SrCaZn (P4/nmm) by mBEEF → V/N 36.5 Å³/atom
Ra2CdSeO6 (Fm-3m) by r²SCAN → lowest optical-branch frequency at the BZ center (negative for an imaginary mode) 99.91 cm^-1
KTaF6 (Fm-3m) by HSE06 → heat of formation -3.40 eV atom⁻¹
LaCoNiP2 (I-4m2), (001)-plane biaxial strain: +2%, cell clamped out of plane by HSE06 → mean density of states in a window of roughly ±0.2 eV centred on EF 0.325 states/eV per atom, spin polarization near the Fermi level -2.76 %, maximum local spin moment 1.821 μB, E_strain 10.81 meV/atom, mean in-plane stress (negative in compression) 5.100 GPa